DFT results

| Formula | System | Theory | Remark | Stable charge with the Fermi level at the VBM of 4H-SiC [e] | Stable charge with the Fermi level at the CBM of 4H-SiC [e] |
|---|---|---|---|---|---|
| C vacancy near the nitrided SiO2/4H-SiC interfaces on both polar faces | 3.2 Å into the 4H-SiC from interface 2, the C face, (000-1), of 4H-SiC against nitrided SiO2, at a site bonded to 4 Si | HSE06 | one site in one model; shallow levels aren't counted; includes a wider rearrangement of the stack; the carrier is trapped on other atoms nearby; involves a charge that breaks a bond of the interface's own | 2 | -2 |